Calculated properties

| Compound | Space group | Case | Functional | Remark | Result | measured |
|---|---|---|---|---|---|---|
| Hf2SiGeO8 | I-4m2, no. 119 | - | PET-OMat-S (machine-learned potential) | - | mean lattice thermal conductivity at 300 K 10.31 W/(m K); lattice thermal conductivity across the c axis at 300 K 9.351 W/(m K); lattice thermal conductivity along the c axis at 300 K 12.24 W/(m K); mean lattice thermal conductivity at 300 K with a single isotope of each element 10.38 W/(m K) | - |
| BaSi2 (barium disilicide) | P6/mmm, no. 191 | -1% [11-20] uniaxial strain | r2SCAN meta-GGA | - | lowest optical phonon at the zone centre (negative if imaginary) -90.64 cm⁻¹ | - |
| ScZrRuRh | F-43m | - | MACE-MPA-0 (machine-learned potential) | - | bulk modulus 157 GPa | - |
| RaS2 | C2/c, no. 15 | +1.6% biaxial strain in (001), no Poisson relaxation | TASK | - | theoretical band gap 2.62 eV | - |
| WO3 | P-421m | -1.5% biaxial strain in the (001) plane | SCAN+rVV10 | - | theoretical smallest direct gap 1.101 eV | unstrained WO3 (P21/c): smallest direct gap 3.5 eV (direct optical gap, photoelectrochemical) |
| CuZnSi | F-43m, no. 216 | - | r2SCAN meta-GGA | - | density 5.811 g/cm³; mean distance to the nearest neighbour 2.442 Å; lattice constant a 5.641 Å; mean distance from the Zn site to its 4 nearest neighbours 2.442 Å | - |
| CdI2-type VI2 | P-3m1 | - | BEEF-vdW | - | net magnetic moment 1.00 μB/atom | - |
| AlIr2Mo | P4/mmm, no. 123 | - | WC | - | density of states within about 0.2 eV of the Fermi level 0.313 states/eV per atom; mean Fermi velocity 6.650 10⁵ m/s | - |
| AlGa4PSb4 | R3m, no. 160 | - | r2SCAN meta-GGA | - | density of states within about 0.2 eV of the Fermi level 0.030 states/eV per atom | - |
| C2H2O4 | P21/c | at 2 GPa | PBEsol+D3(BJ) | - | theoretical smallest direct gap 3.362 eV | - |
| Sn2Hf | Cmcm, no. 63 | -2.25% biaxial strain in (001), no Poisson relaxation | MACE-MPA-0 (machine-learned potential) | - | energy relative to the unstrained cell 14.94 meV/atom; mean in-plane stress, positive in tension -4.992 GPa | - |
| L12 titanium trialuminide | Pm-3m, no. 221 | - | r2SCAN meta-GGA | - | volume 15.5 Å³/atom | - |
| ZrHf2Ba3O9 | Cmmm, no. 65 | - | r2SCAN meta-GGA | - | theoretical band gap 4.00 eV | - |
| Gd3RbTl2S6 | C2/m | - | r2SCAN meta-GGA | - | Poisson's ratio (Hill average) 0.255; longitudinal speed of sound in a polycrystal 3.772 km/s; transverse speed of sound in a polycrystal 2.164 km/s; elastic Debye temperature 238.0 K | - |
| RhAuO2 | P6_3/mmc, no. 194 | - | HSE12s | - | theoretical smallest direct gap 2.911 eV | - |
| TlMgO6I | P312, no. 149 | 16 GPa | HSE06 hybrid DFT | without LO-TO splitting | highest zone-center phonon frequency 818 cm-1 | - |